{"formula": "HfNb2Si2C5", "sg": "R3m, No. 160", "xc": "GGA-PBEsol", "minimum optical phonon frequency ω_min at the Γ point (imaginary modes negative) [cm-1]": 36.42}